Simulation summary

According to rev-vdW-DF2, the surface reaction NH2N_ads → NHN_ads + H_ads on single-crystal Ru(10-11) has a length of the breaking N-H bond in the transition state of 1.36 angstrom, a magnitude of the imaginary frequency at the transition state in the rigid-slab approximation of 1123 cm^-1, a Bader charge on the adsorbate in the transition state (net) of -0.68 e and a ZPE difference between transition state and initial state of -0.14 eV.